1. GaScInN3 (Imm2): PET-OMat-S+D3(BJ) (machine-learned potential) ΔE_f -0.66 eV/atom
2. HgPbSn2Te4 (P2/m): BEEF-vdW ΔE_f -0.22 eV/atom
3. NaCu3S2 (P-3m1): r²SCAN ΔE_f -0.50 eV/atom
4. MgAg5 (F-43m): r²SCAN-L ΔE_f 0.05 eV/atom
5. ordered W0.5Mo0.5Ru (P4/mmm): PET-OMAD-S (machine-learned potential) ΔE_f 0.06 eV/atom
6. CsMgAgTe2 (I-4m2): GGA-PBEsol ΔE_f -0.79 eV/atom
7. Sb6WO12 (R-3): MS0 ΔE_f -1.53 eV/atom
8. Li2CdTi6C3 (Cm): GGA-PBEsol ΔE_f -0.49 eV/atom
9. VPtGa (P-62m): HSE06 ΔE_f -0.66 eV/atom
10. Ca2Pd4SiGeAs2 (Amm2): r²SCAN ΔE_f -0.83 eV/atom
11. calcium nitride bromide (R-3m): PET-OMat-S+D3(BJ) (machine-learned potential) ΔE_f -1.67 eV/atom
12. Nb4C2SnS (P-6m2): HSE06 ΔE_f -0.77 eV/atom
13. NaLiIn2O4 (I-4): SCAN+rVV10 ΔE_f -1.82 eV/atom
14. ordered Hf0.75Zr0.25S2 (P2/m): HSE06 ΔE_f -1.61 eV/atom
15. AuSiAs (R3m): r²SCAN ΔE_f -0.11 eV/atom
16. ZrAuIn2 (P4/mmm): HSE06 ΔE_f -0.44 eV/atom